Calculated properties

| compound | space group | system | functional | remark | result |
|---|---|---|---|---|---|
| α-cristobalite SiO₂(101) surface with 4.9 single silanol groups per nm² | - | gain peak (mostly the antisymmetric deformation of CH3 bonded to Si) in the infrared difference spectrum (after less before, reacting groups only, field normal to the surface, 20 cm-1 line width) of the step Hf-O-H* + SiMe3(NMe2) → Hf-O-SiMe3* + HNMe2 (earlier: HfCl4 binds at O-H and loses Cl as HCl, then H2O replaces the grafted group's Cl with OH, releasing HCl (three times)), 1.6 nm² cell | r²SCAN+rVV10 | such values missed their lab check in r2SCAN+rVV10; the product may have lower forms | harmonic vibrational frequency 1447 cm⁻¹ |
| bare m-WO₃(001) | - | band of the symmetric Hf-Cl stretch of Cl bonded to Hf (one mode per cell) at the reacting site after the step HfCl4 → HfCl3* + Cl*, 1.1 nm² cell | r²SCAN+rVV10 | such values missed their lab check in r2SCAN+rVV10; the product may have lower forms; less sure, as it couples to atoms that were held | harmonic vibrational frequency 391 cm⁻¹ |
| otherwise hydrogen-covered silicon (110) face | - | band of the rock of SiH2 bonded to C and Ge (mixed with the rock of CH3 bonded to Si; one mode per cell) at the reacting site after the step SiH3CH3(g) → SiH2CH3* + H* (at two bonded surface atoms (bare Ge and bare Ge)), 1.3 nm² cell | GGA-PBEsol | the product may have lower forms | harmonic vibrational frequency 426 cm⁻¹ |
| Hf1 O4 Zr1 | Pc | complex formed by a Mg substitutional on Hf and a N substitutional on O, polar orthorhombic phase, Hf and Zr in alternate (001) planes, charge +2, at a 3-fold site of O, C1 symmetry, local vibrational mode: the 2nd highest of 2, an asymmetric O-N-O stretch | PBEsol at r²SCAN's lattice | its lab check passed, but had no case like this | harmonic frequency 939 cm⁻¹ |
| amorphous InGaZnO₄ surface with 6.9 OH groups per nm² | - | band of the O-H stretch of OH bonded to Ga and In (2 modes per cell) at the reacting site before the step O-H* + O-AlCl2* → (O)2AlCl* + HCl (earlier: AlCl3 monomer binds at O-H and loses Cl as HCl), 1.2 nm² cell | rev-vdW-DF2 | such values missed their lab check in r2SCAN+rVV10; one small patch, and a learned potential made the glass; other bonds also changed, which the equation doesn't show | intensity-weighted mean harmonic frequency 3623 cm⁻¹ |
| hydroxylated α-Al2O3(0001), with 15.3 bridging OH per nm² | - | band of the rock of CH2 bonded to C and Si (mixed with the Si-C stretch of CH2 bonded to C and Si; the lower in wavenumber of 2 such; one mode per cell) at the reacting site after the step O-H* + Si(nPr)Cl3 → O-Si(nPr)Cl2* + HCl, 1.4 nm² cell | r²SCAN+rVV10 | such values missed their lab check in r2SCAN+rVV10; the product may have lower forms | harmonic vibrational frequency 745 cm⁻¹ |
| monoclinic ZrO2 | P21/c | C on O's site next to Ge on Zr's site, charge +4, at a 3-fold site of O, C1 symmetry, local vibrational mode: the highest of 3, mainly a stretch of O-C | RPBE at r²SCAN's lattice | its lab check passed, but had no case like this | harmonic frequency 1496 cm⁻¹ |
| β-Si₃N₄(0001) surface terminated with 6.0 NH₂ and 6.0 NH per nm² | - | band of the Si-N stretch of NH2 bonded to Hf and Si (one mode per cell) at the reacting site before the step N-Hf(NH2)(NMe2)2* + NH3 → N-Hf(NH2)2(NMe2)* + HNMe2 (earlier: Hf(NMe2)4 binds at N-H and loses NMe2 as HNMe2, then NH3 replaces the grafted group's NMe2 with NH2, releasing HNMe2), 1.5 nm² cell | GGA-PBEsol | such values missed their lab check in r2SCAN+rVV10 | harmonic vibrational frequency 778 cm⁻¹ |
| Rh(111) with no preadsorbed species | - | band of the C-C stretch of CH bonded to two C and Rh (mixed with the skeletal bend at Rh bonded to two C and 9 Rh; the lower in wavenumber of 2 such; one mode per cell) at the reacting site before the step C5H5* + H* → CpH (earlier: CpH dissociates at a bond to H), 1.0 nm² cell | r²SCAN+rVV10 | such values missed their lab check in r2SCAN+rVV10 | harmonic vibrational frequency 995 cm⁻¹; harmonic frequency ω of the deuterated analog (D for H) 957 cm⁻¹ |
| SH/H-terminated Ge(100)-(2×1) (one of each per dimer, all SH on the same side of the dimer row) | - | band of the Ge-S stretch of SH bonded to Ge (2 modes per cell) at the reacting site before the step S-H* + MoO2Cl2 → S-MoO2Cl* + HCl, 1.3 nm² cell | r²SCAN+rVV10 | - | intensity-weighted mean harmonic frequency 381 cm⁻¹; harmonic frequency ω of the deuterated analog (D for H) 375 cm⁻¹ |
| Ir(111), with a quarter layer of O in fcc hollows (2×2) | - | band of the bend of CH bonded to two C, Ir and Pt (the 3rd highest in wavenumber of 4 such; one mode per cell) at the reacting site after the step Pt(MeCp)Me3 → C9H15Pt* + H* (Pt(MeCp)Me3 dissociates at a C-H bond of the ring's methyl), 1.0 nm² cell | r²SCAN+rVV10 | such values missed their lab check in r2SCAN+rVV10; the product may have lower forms | harmonic vibrational frequency 921 cm⁻¹ |
| O/Ru(0001) at θ = 1/4 ML, hcp hollow sites, (2×2) | - | band of the antisymmetric N-C stretch of CH3 bonded to N (mixed with the rock of CH3 bonded to N; the lower in wavenumber of 2 such; 2 modes per cell) at the reacting site after the step Ti(NMe2)4 → Ti(NMe2)3* + NMe2*, 1.0 nm² cell | r²SCAN+rVV10 | such values missed their lab check in r2SCAN+rVV10; the product may have lower forms | intensity-weighted mean harmonic frequency 1039 cm⁻¹; harmonic frequency ω of the deuterated analog (D for H) 809 cm⁻¹ |